Calculated properties

Task: estimate the DFT (r2SCAN) result for H-decorated Ti_Si near the interface of a HfO2/SiO2 stack on Si0.75Ge0.25(001) strained to the Si lattice (3.2 Å into Si0.75Ge0.25 from interface 1 (top (001) face of Si0.75Ge0.25, in contact with SiO2)) (remark: one site in one model; not checked against measurements).
Answer: reaction energy ΔE of passivation by atom exchange with H2 molecules, for a Fermi level in the middle of the Si0.75Ge0.25 band gap (ΔE < 0 if exothermic) 0.09 eV

Task: estimate the hybrid DFT (HSE06) result for a Si dangling bond (backed by three Si, a centre of the Pb family) with added H near the interface of SiO2/Si(001) (model 2) (1.1 Å from interface 1 on the Si side) (remark: one site in one model; a lower structure may be missing; this method missed its lab check).
Answer: energy of the passivation reaction with respect to free H2 molecules, for a Fermi level at the center of the Si bandgap (negative values exothermic) -1.08 eV

Task: estimate the hybrid DFT (HSE06) result for V_O with 2 added H near the a-HfO2/a-InGaZnO4 interface (distance from interface 2 into the amorphous InGaZnO4: 2.0 Å) (remark: one site in one model; a nearby site is lower; a lower state of another sort isn't counted; a lower structure may be missing; the passivant doesn't stay bonded at the defect; not checked against measurements).
Answer: defect passivation energy, H2 molecule reference, mid-gap Fermi level of amorphous InGaZnO4 (negative = energy released) -3.44 eV

Task: estimate the HISS result for Si on Ga's site with added H near the interface of Al2O3 on GaN(0001) (3.5 Å into the GaN from interface 1, the Ga face, (0001), of GaN against Al2O3) (remark: one site in one model; the passivant doesn't stay bonded at the defect; its depth differs with its charge; not checked against measurements).
Answer: reaction energy ΔE of passivation by atom exchange with H2 molecules, for a Fermi level in the middle of the GaN band gap (ΔE < 0 if exothermic) 0.62 eV